First-principles data

TiMo₃Se₂Te₆ (P3m1), neutral Mo vacancy (V_Mo) (site 3 of 3), 36-atom supercell | rVV10 | DOS near EF (about ±0.4 eV): 0.520 states/eV per atom
Cs₄IrRhBr₁₀ (I4/mmm) | PET-OMat-S (machine-learned potential) | highest Gamma-point phonon wavenumber of the calculated cell: 217.1 cm^-1
TiRu6Al5 (Cmmm), (010) surface, 6.3 Å film | r2SCAN+SOC | DOS near EF (about ±0.2 eV): 0.827 states/eV per atom
Mg2La (P63/mmc) | DFT-LDA | DOS near EF (about ±0.4 eV): 1.094 states/eV per atom
Ga3AlN2As2 (Cm), (010) surface, 5.3 Å film | r2SCAN+SOC | electron affinity χ: 4.24 eV
Ba₂AgGa₄Ge₃ (C222), Tl at the Ga position (Tl_Ga) (site 1 of 3), substituted fraction x = 1/12 | r2SCAN+D3(BJ) | DOS near EF (about ±0.4 eV): 0.325 states/eV per atom
aluminium diboride (AlB₂) (P6/mmm), Li at the Al position (Li_Al), substituted fraction x = 1/24 | r2SCAN meta-GGA | DOS near EF (about ±0.4 eV): 0.106 states/eV per atom
Mn2Co2SiGe (Pmn21) | PBEsol+DMFT | maximum PM-phase persistent d-shell moment: 3.130 μ_B | maximum short-time (τ = 0) d-shell moment: 3.373 μ_B
TcP₃ (Pnma) | PET-OMat-S (machine-learned potential) | volume: 15.5 A^3/atom
ordered Mg₀.₅Zn₀.₅S₀.₇₅Te₀.₂₅ (P3m1), neutral Mg vacancy (V_Mg) (next to 1 S and 3 Te), 32-atom cell, chemical potentials of the pure elements | MS-B86bl (remark: doubtful: it includes the strain energy of another functional's geometry) | energy of formation: 2.15 eV
In3Ga2P2As3 (Cm) | DFT (PBEsol) | calculated E_gap (HOMO-LUMO): 0.169 eV
YCu₂Zn₃ (P6/mmm), Pt at the Cu position (Pt_Cu), substituted fraction x = 1/12 | HSE06 hybrid DFT | DOS near EF (about ±0.4 eV): 0.398 states/eV per atom